Simulation summary

r2SCAN gives Mo_In-C_O in bixbyite indium oxide (lowest-energy structure taken separately for each charge) (remark: not checked against measurements) a lowest principal value of the elastic dipole tensor for q = +3, E_F = E_VBM (positive = expansive) of 1.6 eV, a P_2 (principal elastic dipole components ordered P_1 ≤ P_2 ≤ P_3, positive = expansive), q = +3, E_F = E_VBM of 3.8 eV and an elastic dipole tensor, max. principal value (q = +3, E_F at VBM, > 0 for expansion) of 9.8 eV. r2SCAN with a full core hole predicts that an O atom (neighbours Ga at 1.89 Å (which has 4 O), Ga at 1.89 Å (4 O), Ga at 1.98 Å (5 O)) in In-Ga-O in the amorphous phase (In:Ga at. ratio 1:1) (quenched structure 7, no defects, broadening of 1 eV, energy axis shifted so the ZnO peak matches experiment) (remark: not checked against measurements; a learned potential made the glass) has an O K-edge σ_abs at peak 1 of 2 of 1.29 Mb and an O K-edge absorption cross section at the 2nd of 2 peaks of 0.93 Mb. ωB97M-V//ωB97X-D3(BJ) predicts that gaseous Co(CO)(NCMe) (name: (acetonitrile)(carbonyl)cobalt) (remark: not checked against measurements; a ground state's spin is unsure; spin-contaminated) has an adiabatic electron affinity including structural rearrangement of the anion of 0.51 eV. PBEsol on HSE06 geometries gives V_Ga-Ca_Ga in monoclinic gallium oxide (charge -1, spin 1/2, on the Ga site with 4 O at a mean 1.84 Å and the Ga site with 6 O at a mean 2.00 Å, about C1 symmetry, nucleus: Ca with 7 O at 2.16 to 2.83 Å, part of the defect, 2.37 Å from the atom with the most spin) (remark: the isotropic part lacks core polarization) a ⁴³Ca Fermi-contact hyperfine constant of 1.07 MHz and an anisotropic ⁴³Ca hyperfine constant b (A∥ = a + 2b) of -0.19 MHz. HISS gives Cl on O's site in amorphous In-Ga-Zn oxide (In:Ga:Zn = 10:1:1) (mean over sites) (remark: a learned potential made the glass; not checked against measurements; the sites that gave a value needn't be typical; some of the neutral vacancies are shallow in r2SCAN, and may ionise in a larger cell) a Fermi level, counted upwards from the conduction band minimum, at which the ion takes two electrons and parts into a neutral O vacancy and a distant ion (charge +1) of 0.32 eV. DD-r2SCAN predicts that Mo on Al's site in alpha-Al2O3 (R-3c) (net spin 1 μB at charge +2 and 2 μB at charge +1) (remark: such values missed their lab check) has an E_em for electron capture at q = +2 (vertical, if radiative) of 5.87 eV, a vertical photoionization energy for electron emission from charge state +1 of 8.42 eV, a vertical emission energy for radiative capture of a hole by the defect in charge state +1 of 1.73 eV and a vertical photoionization energy for hole emission from charge state +2 of 4.28 eV. LAK on r2SCAN geometries predicts that an In atom (bonded to 5 O; 3.33 Å from the defect) at interstitial H (charge -1; as H on metal; nearest metals Zn at 1.6 Å, Ga at 1.8 Å, In at 3.1 Å, In at 3.3 Å and In at 3.3 Å) in a-In–Ga–Zn–O with cation ratio In:Ga:Zn = 3:1:1 (remark: such values missed their lab check, which had only other elements; a learned potential made the glass; usually not the lowest form at this charge) has a nuclear quadrupole interaction constant C_Q(¹¹⁵In) of 272 MHz. r2SCAN+rVV10 predicts that the reaction CH3* + H* → CH4(g) (recombinative desorption) at two top atoms that face each other across a trough (In-CH3 and As-H) on otherwise clean InAs(110) surface (periodic surface cell, 1.57 nm²) has a d(C–H) at the TS (bond formed) of 1.61 angstrom, a transition-state interatomic distance of the In–C bond broken in the reaction of 2.39 angstrom, a transition-state interatomic distance of the As–H bond broken in the reaction of 1.73 angstrom and a ν_i(TS), lower bound of 1122 1/cm. transition-state theory on r2SCAN+rVV10 gives the reaction O-VOCl2* + NH3 → O-VOCl(NH2)* + HCl (co-reactant's ligand exchange; following O-H* + VOCl3 → O-VOCl2* + HCl; the grafted V is bonded to one O of the surface) on α-cristobalite SiO2(101) with 4.9 single silanols per nm² (1.63 nm² cell) (remark: this method missed its lab check on barriers; the products lie above the transition state) a log10(k/s⁻¹) from the adsorbed state at 300 °C of 4.9 and a log10(k/s⁻¹) from the adsorbed state at 400 °C of 6.1. r2SCAN gives the P6₃mc phase of GaN with 1.39% of its nitrogen atoms replaced by tin (6.1×10²⁰ cm⁻³) (periodic arrangement of neutral dopant atoms, cell size and shape as in the undoped r2SCAN bulk) (remark: not checked against measurements) a mean Δa/a_0 (free cell) of 0.498 %, a stress-free strain along c of 0.637 %, a relative change in lattice parameter perpendicular to c at zero stress of 0.429 %, a linear lattice dilation per unit dopant density of 8.16 Å3 and a theoretical band gap change due to dopant-induced lattice strain alone of -0.107 eV. HSE06 on r2SCAN+rVV10 geometries gives an unsupported 2-cation-layer ZrO2 (110) slab cleaved from the tetragonal P42/nmc phase (Miller indices based on a 3.6 × 3.6 × 5.2 Å unit cell, relaxed in-plane lattice constants, areas taken before relaxation, unpassivated) (remark: not checked against measurements) an energy of the parent bulk crystal relative to the bulk monoclinic (P21/c) phase of 95.3 meV per cation. transition-state theory on HSE06-D3(BJ)//r2SCAN+rVV10 gives the ligand transfer O* + Hacnac → O-H* + acnac* (acnac = 4-iminopent-2-en-2-olate), which hands acnac to a top Sn atom (originally bonded to 5 O) on bare rutile SnO2(110) (1.29 nm² cell) (remark: not checked against measurements; sensitive to the slab's thickness) a log10(k/s⁻¹) from the adsorbed state at 150 °C of 10.9, a log10(k/s⁻¹) from the adsorbed state at 250 °C of 11.3 and a log10(k/s⁻¹) from the adsorbed state at 350 °C of 11.5. rev-vdW-DF2 gives the reaction ZrCl4(gas) + 4 SiH3N(CH3)2(gas) ⟶ ZrSi2(solid) + 4 CH3NCH2(gas) + 2 SiCl2(gas) + 8 H2(gas) (remark: this method missed its lab check, putting depositions too far uphill) a ΔE_el for the reaction of 8.61 eV, a Gibbs free energy change at 200 °C for gaseous reactants and products each at 1 bar of 2.19 eV, a Gibbs free energy change at 300 °C for gaseous reactants and products each at 1 bar of 1.07 eV and a Gibbs free energy change at 400 °C for gaseous reactants and products each at 1 bar of -0.07 eV. r2SCAN gives an O atom (bonded to 4 Zn at 1.93 to 2.05 Å) in amorphous In-Ga-Zn oxide (In:Ga:Zn = 1:1:4) (defect-free, quenched sample 6) (remark: such values missed their lab check; a learned potential made the glass) an oxygen-17 quadrupolar coupling C_Q of 3.61 MHz and a η_Q of 0.42. ωB97M-V/SMD//B3LYP-D4 predicts that H2PO4⁻ attack on Zn(OH)(H2O)2–OZn(OH)(H2O)2 with Zn–O bond rupture in water (molecular model of indium, gallium, zinc or tin oxides such as IGZO or ITO) (3 extra explicit H2O, [etchant] = 1 M, incoming ligand coordinates to the metal first) (remark: this method missed its lab check; includes the metal's uptake of water; the metal may hold too few waters; forms with a further bridge, which can be much lower, were left out) has an electronic energy of the second saddle point (H transfer) relative to the separated-reactant asymptote of -104.0 kJ/mol and a TS3 electronic energy (Zn-O bond breaks, vs. free reactants) of -98.8 kJ/mol. r2SCAN+rVV10//rev-vdW-DF2 predicts that CHOH adsorbed on (111)-oriented rhodium after prior adsorption of 1.9 C₅H₅ groups per nm² (cell cross-section 1.57 nm^2) (remark: the same calculation in rev-vdW-DF2 missed its lab check on clean surfaces; the slab's lower magnetic state isn't used; the clean surface's cell may differ in width) has a ΔE_ads relative to the clean surface (positive = weaker adsorption) of 0.03 eV.